r2SCAN+SOC predicts that ZnRhRuTi(110) (F4̄3m) (8.5 Å slab) has a density of states within about 0.2 eV of the Fermi level of 0.559 states/eV per atom.

r2SCAN+SOC gives the (010) surface of Y6C2NTe3 (C2/m) (11.3 Å film) a density of states within about 0.2 eV of the Fermi level of 0.402 states/eV per atom.

DFT (PBEsol) gives Ru₅Nb₃Ti₂(100) (C2/m) (6.5 Å slab) a density of states within about 0.2 eV of the Fermi level of 1.012 states/eV per atom.

DFT (PBEsol) predicts that ordered CoGa₀.₈Al₀.₂(101) (P4/mmm) (11.1 Å slab) has a density of states within about 0.2 eV of the Fermi level of 0.662 states/eV per atom, a spin polarisation near the Fermi level of -8.17 % and a largest spin moment on one atom of 1.326 μB.

HSE06 hybrid DFT gives ZnCa(110) (Pm3̄m) (20.4 Å slab) a density of states within about 0.2 eV of the Fermi level of 0.569 states/eV per atom.

WC predicts that MoTaN₂(112̄0) (P3̄m1) (8.6 Å slab) has a density of states within about 0.2 eV of the Fermi level of 0.481 states/eV per atom.

HSE12 predicts that a (101̄0) surface slab of Sn₂MnY₆ (film thickness ~14 Å, plane indexed on the ordered lattice) has a density of states within about 0.2 eV of the Fermi level of 0.318 states/eV per atom and a largest spin moment on one atom of 4.191 μB.

HSE03 gives Mo₃Nb₂Ti(100) (Cmm2) (9.5 Å slab) a density of states within about 0.2 eV of the Fermi level of 0.858 states/eV per atom.

vdW-DF3-opt1 predicts that Zn₄Au₃Rh₂ (P3̄m1) has a density of states within about 0.2 eV of the Fermi level of 0.258 states/eV per atom.

HSE06 hybrid DFT predicts that NiZrGe(100) (Pnma) (6.5 Å slab) has a density of states within about 0.2 eV of the Fermi level of 0.383 states/eV per atom.

PBEsol+SOC gives a nanosheet of OsO₂Cl₂ (I4/mmm) (3-layer slab) (remark: doubtful) a density of states within about 0.2 eV of the Fermi level of 0.864 states/eV per atom and a largest spin moment on one atom of 0.056 μB.

r2SCAN meta-GGA predicts that Ca₆Ba (R3̄) has a density of states within about 0.2 eV of the Fermi level of 1.354 states/eV per atom.

WC gives Y₆GeTe₃Se₂(010) (C2/m) (6.2 Å slab) a density of states within about 0.2 eV of the Fermi level of 0.464 states/eV per atom.

SCAN+rVV10 gives IrB(100) (Pnma) (11.5 Å slab) a density of states within about 0.2 eV of the Fermi level of 0.119 states/eV per atom.

HSE06 hybrid DFT predicts that a (110) surface slab of Al₅CuRu₄ (≈9-Å-thick layer, film plane {310} in the underlying cubic frame, outermost Ru exchanged for Pt) has a density of states within about 0.2 eV of the Fermi level of 0.303 states/eV per atom.

MS-B86bl predicts that the (10-10) surface of Zr6Al2P (P-62m) (6.5 Å film) has a density of states within about 0.2 eV of the Fermi level of 1.373 states/eV per atom.